According to GGA-PBEsol, LiCsTeBr6 [P312] has an average electron effective mass of 1.69 m₀.

At the PBEsol+U level, MnVK2F6 [Fm-3m] shows an average electron effective mass of 0.53 m₀.

At the r²SCAN level, In2Ga2AlAs5 [R3m] shows an average electron effective mass of 0.04 m₀.

According to GGA-PBEsol, Ba3Sr2N2S2 [Cm] has an average electron effective mass of 0.33 m₀.

According to HSE06+D3(BJ), Al4SeS3H4 [P1] (remark: doubtful) has an average electron effective mass of 0.78 m₀.

At the HSE level, CuScTe2 [R3m] shows an average electron effective mass of 2.00 m₀.

At the r²SCAN level, In2ScN3 [P3m1] shows an average electron effective mass of 0.16 m₀.

At the r2SCAN+D3(BJ) level, ThMgI2Br4 [C2/m] (remark: doubtful) shows an average electron effective mass of 4.45 m₀.

According to HISS, Al2CuAgS2Te2 [C2] has an average electron effective mass of 0.26 m₀.

At the HSE06+D3(BJ) level, NbOBr2I [C2/m] (remark: doubtful) shows an average electron effective mass of 1.08 m₀.

At the vdW-DF-cx level, Mg2Ga2O5 [R3m] shows an average electron effective mass of 0.26 m₀.

At the GGA-PBEsol level, Al2PAsO8 [Cmmm] shows an average electron effective mass of 0.37 m₀.